First-principles data

stannite Cu$_2$ZnSiSe$_4$ | DFT-r2SCAN | distance between the nearest silicon and selenium atoms 2.31 Å | distance between the nearest copper and selenium atoms 2.39 Å | distance between the nearest zinc and selenium atoms 2.48 Å
MnInO3 (P63cm) | r2SCAN+U | cell volume per atom 11.6 A^3/atom
GaMgO4V (Imma, no. 74) | r2SCAN+U | cell volume per atom 10.3 A^3/atom
LiGaS2 (Pna21), holes | r2SCAN + spin-orbit coupling | (S²σ/τ)_max at T = 300 K 8.3 ×10¹⁰ W/(m K² s) | (S²σ/τ)_max at T = 600 K 21 ×10¹⁰ W/(m K² s) | (S²σ/τ)_max at T = 900 K 29 ×10¹⁰ W/(m K² s)